Computed values

ScK3Si2O7 [P63/mmc]
functional: r2SCAN meta-GGA
nearest neighbours (Si–O): 1.62 Å
nearest neighbours (Sc–O): 2.12 Å
nearest neighbours (K–O): 2.75 Å

PtTe2 [P-3m1]
functional: r2SCAN meta-GGA
phonon-limited resistivity at 300 K: 33.0 μΩ cm